First-principles data

compound	symmetry	theory	remark	maximum zone-center phonon frequency (no LO-TO splitting) [cm-1]
Sr$_{10}$N$_{4}$SeS$_{3}$	P1	DFT-PBEsol	without LO-TO splitting	405
barium strontium cobalt carbide BaSrCo$_{4}$C$_{4}$	I422	DFT-PBEsol	without LO-TO splitting	921